Computed values

tetragonal ZrO2 | r²SCAN | LTC in the direction of easiest heat flow at 300 K from the phonon Boltzmann equation at the r2SCAN level 5.49 W/(m·K)
Al4SiC4 (space group Pnma), temperature: 300 | r2SCAN+rVV10 | LTC in the direction of easiest heat flow at 300 K from the phonon Boltzmann equation at the r2SCAN level 20.19 W/(m·K) | direction-averaged phonon thermal conductivity of the isotopically pure crystal at 300 K from the Boltzmann transport equation with r2SCAN 19.38 W/(m·K) | relative weight of four-phonon processes in the scattering of heat-conducting phonons at 300 K (r2SCAN Boltzmann transport) 4.9 % | phonon mean free path at which the normalized cumulative κL reaches 0.5 (BTE with r2SCAN, T = 300 K) 66.5 nm | r2SCAN phonon thermal conductivity in the a direction at 300 K from Boltzmann transport theory 18.96 W/(m·K) | κ_lat,b (300 K, BTE, r2SCAN) 20.19 W/(m·K)